Ni0.625Mg0.375TiO3 (R-3), statistically disordered mixed crystal by HSE06 hybrid DFT => calculated band gap 4.38 eV
Pt0.25Pd0.75Te2 (P-3m1), statistically disordered mixed crystal by r2SCAN+rVV10 => average nearest-neighbor distance d(Pt–Te) 2.70 Å, average nearest-neighbor distance d(Pd–Te) 2.71 Å